Calculated properties

LuNi₃Ga₂ (space group P6̄2m) | GGA-PBE | net magnetization 0.00 Bohr magnetons per atom
CrOBr, 2D sheet, isotropic in-plane strain of +3% | PBE+U | calculated electronic band gap 1.06 eV
WMoTe₄ (space group P3̄m1) | rev-vdW-DF2 | electron band mass 0.49 m0
Ge₃Br₂I₄ (space group P3̄m1), -1% equibiaxial strain in (0001) | DFT-LDA | volume per atom 30.9 Å³ per atom